Simulation summary

When Ca₃N (No. 167) is calculated with r²SCAN, the volume is 26.3 Å³/atom.
We ran r2SCAN with independent particles and HSE06's gap, at long wavelengths on Cu₂ZnSiTe₃S (No. 8) and found that its long-wave birefringence by independent particles is 0.156 and its long-wave refractive index by independent particles is 2.96.
We ran perturbation theory (r2SCAN+U) on Cu4GeO4 (I-4m2) (temperature: 300, bands: hse06, carriers: holes, doping: 19) and found that its electronic permittivity, as AMSET was given it is 4.6.
We ran r²SCAN on Sr₂AlSiO₆ (No. 225) and found that its energy of formation is -2.98 eV/atom.
We ran r²SCAN on β-Ga₂O₃ (No. 12) (temperature: 300) and found that its lattice thermal conductivity in its best direction at 300 K by the Boltzmann equation in r2SCAN is 22.61 W/(m K), its mean lattice thermal conductivity with one isotope of each element at 300 K by the Boltzmann equation in r2SCAN is 17.94 W/(m K), its share of the heat-carrying phonons' scattering that is by four-phonon collisions at 300 K by the Boltzmann equation in r2SCAN is 5.0 %, its free path beyond which half of the heat is carried at 300 K by the Boltzmann equation in r2SCAN is 76.3 nm, its lattice thermal conductivity along a at 300 K by the Boltzmann equation in r2SCAN is 13.31 W/(m K) and its lattice thermal conductivity along b at 300 K by the Boltzmann equation in r2SCAN is 22.61 W/(m K). As measured, Ga2O3 (C2/m) has a thermal conductivity of 21 W/(m K) (β).
When LiBe₂GaO₄ (No. 121) is calculated with r²SCAN, the electronic permittivity is 3.14, the lowest optical vibration at Γ is 296 cm⁻¹, the highest vibration at Γ, with the longitudinal shift is 959 cm⁻¹ and the mean frequency of the polar vibrations is 491 cm⁻¹.
When ZrNb₆ (No. 148) is calculated with r²SCAN, the bulk modulus is 155 GPa.
We ran r2SCAN+U on CsCuO (No. 73) and found that its bulk modulus is 26 GPa.
When Ni(ClO₃)₂ (No. 14) is calculated with HSE06 (remark: without scattering by spins), the lattice thermal conductivity along a at 300 K by the Boltzmann equation in HSE06 is 2.71 W/(m K), the lattice thermal conductivity along b at 300 K by the Boltzmann equation in HSE06 is 1.34 W/(m K), the lattice thermal conductivity along c at 300 K by the Boltzmann equation in HSE06 is 1.95 W/(m K), the mean lattice thermal conductivity with one isotope of each element at 300 K by the Boltzmann equation in HSE06 is 2.00 W/(m K) and the lattice thermal conductivity in its best direction at 300 K by the Boltzmann equation in HSE06 is 2.74 W/(m K).
When NiCuAl4 (P4/mmm) (spin-orbit: if heavy) is calculated with r²SCAN, the resistivity at 300 K of a square wire 8 nm wide in r2SCAN, with any correction for spin-orbit coupling is 15.1 μΩ cm and the thermal conductivity of the electrons at 300 K is 145 W/(m K).
When ZnGa₄N₅ (No. 82) is calculated with r²SCAN, the volume is 11.5 Å³/atom.
When LiMg4Pd4GeSb3 (R3m) is calculated with r2SCAN+rVV10, the contrast of the reflectance between polarisations at 633 nm is 5 points and the redness a* less yellowness b* is 70.
When SiO₂ (No. 155) is calculated with r2SCAN, for one domain at 0 K, the size of the longitudinal piezoelectric coefficient d along c is 0.0 pC/N.
When LiGa₂TaN₄ (No. 7) is calculated with r²SCAN, the static permittivity is 10.4.
When LiVO₃ (No. 14) is calculated with a fit to the RPA's screening (on r2SCAN's bands), the inverse range of the screening is 1.33 Å⁻¹.
We ran r2SCANh on Zn₃Ge₂As₄P₂H₄ (No. 122) and found that its electronic permittivity is 8.23, its lowest optical vibration at Γ is 40 cm⁻¹ and its highest vibration at Γ, with the longitudinal shift is 2271 cm⁻¹.